Simulation summary

Within HSE06+D3(BJ), V_W in the near-interface region of amorphous HfO2 on a WS2 monolayer (3.1 Å into the 2D WS2 monolayer from interface 2, 6 S nearest neighbours) (remark: one site in one model; a metastable level; the carrier is trapped on other atoms nearby; not converged with the cell's size; this method missed its lab check) is found to have a thermodynamic charge transition level ε(+1/0) relative to the valence band maximum of monolayer WS2 of 0.70 eV, a (+1/0) thermodynamic charge transition level referenced to the conduction-band minimum of monolayer WS2, positive downward of 1.36 eV, a thermodynamic transition level ε(+1/0) relative to the valence band maximum of amorphous HfO2 of 2.06 eV and a CTL (+1/0) depth below the a-HfO2 CBM of 3.50 eV.